formula; case; theory; remark; s-orbital spin population in the atom's PAW sphere [electrons]
amorphous InGaZnO4 (cooled at 270 K/ps); "H atom (neighbours Zn at 1.79 Å (which has 4 O); nearest O at 2.00 and 2.31 Å) with the most spin in its sphere at interstitial H (charge 0; as H on metal; nearest metals Zn at 1.8 Å, Ga at 2.3 Å, Zn at 2.4 Å, Ga at 2.5 Å and Ga at 3.3 Å)"; r2SCAN; "a learned potential made the glass; the structure isn't a minimum in HSE06; this form is never the stable one in HSE06"; 0.259